First-principles data

With ωB97X-D3(BJ), we obtain for an intermediate in the gas-phase exchange of ligands between ZrF4 and Al(CH3)2Cl to give ZrClF3 and Al(CH3)2F (singlet, both breaking and forming bonds present) a Al-F distance (bond that the reaction forms) of 1.80 Å and a Al-F Mayer bond order (bond that the reaction forms) of 0.59.
With harmonic transition-state theory on r²SCAN+rVV10//rev-vdW-DF2, we obtain for the reaction Mo((CH3)3CN)2(N(CH3)2)2* → Mo((CH3)3CN)2(N(CH3)2)* + N(CH3)2* on Mo(110) precovered with 9.1 NH per nm² (1.75 nm² surface supercell) (remark: the same calculation in rev-vdW-DF2 missed its lab check on clean surfaces' barriers; it may split as it lands; the layer rearranges into a higher form than its reference, and a lower one may exist; may be too fast, as any rise to the separated fragments isn't counted) a log10 of the forward rate constant in s⁻¹ (200 °C) of 1.1, a log10 of the forward rate constant in s⁻¹ (300 °C) of 2.0 and a log10 of the forward rate constant in s⁻¹ (400 °C) of 2.6.
Calculations on a surface Ru atom (bonded to H, O and 9 Ru, and to Si of the adsorbate; 1.0 Å below the adsorbate-free surface's top heavy atom; one of 2 alike) beside reacted SiH3(NMe2) (split into C2H7NSi (on Ru) and 2 × H (on Ru)) on O(2×2)/Ru(0001) surface with hcp-site O at 1/4 ML coverage (surface concentration Γ = 0.99 nm⁻²) with r²SCAN on r²SCAN+rVV10 geometries (remark: other products may be lower) yield a Bader charge of Ru (ground state) of 0.04 e and a Bader charge of Ru (with the core hole, counting its charge) of -0.25 e.
Calculations on the aqueous conversion of [In(C3H7NO2)(OH)(H2O)4]²⁺ (octahedral, singlet, ligand bound by 1 carboxyl O, protonated at amine N) to [In(C3H6NO2)(H2O)4]²⁺ (octahedral, singlet, ligand bound by 1 amine N and 1 carboxyl O) (balanced by liquid water; ligand, in any protonation state: β-alaninate) with ωB97M-V/SMD//B3LYP-D4 with 12 explicit outer waters and a learned potential's vibrations (remark: not checked against measurements; unsure by about 10 kJ/mol) yield a standard Gibbs energy change at 25 °C of 4.0 kJ/mol.
Calculations on the gas-phase reaction Lu(OMe)3 → Lu(OMe)2 + OMe with a collision-limit estimate on r²SCAN-D4//PBE0-D3(BJ) (remark: not checked against measurements) yield a log10 of an upper bound on the high-pressure rate constant in s⁻¹ (200 °C) of -29.0, a log10 of an upper bound on the high-pressure rate constant in s⁻¹ (300 °C) of -20.8 and a log10 of an upper bound on the high-pressure rate constant in s⁻¹ (400 °C) of -15.1.
Calculations on Cl-atom loss on electron ionization of gaseous IrO2Cl (products: IrO2⁺ + Cl + 2 e⁻) with PBE0-D3(BJ)//ωB97X-D3(BJ) (remark: not checked against measurements) yield a thermochemical threshold energy at 0 K of 14.05 eV.
Calculations on Ru on Ti's site in amorphous TiSi (mean over sites) with RPBE on r²SCAN geometries (remark: not checked against measurements; a learned potential made the glass; some hops differ from the host atom's; sites were chosen for an easy hop of the host's atom) yield a binding energy to a neighbouring Ti vacancy (positive if they attract) of -0.15 eV and an activation energy of the vacancy hop relative to Ti's own (barrier difference less binding) of 0.13 eV.
With rev-vdW-DF2 with HSE06 band edges, we obtain for Ni_Ta in orthorhombic Ta3N5 (8f site, CN = 6 (N), mean bond length 2.09 Å, with elemental-phase reservoirs) (remark: not checked against measurements) a formation energy with Fermi level in mid gap of 6.47 eV and a most stable charge with Fermi level in mid gap of -1 e.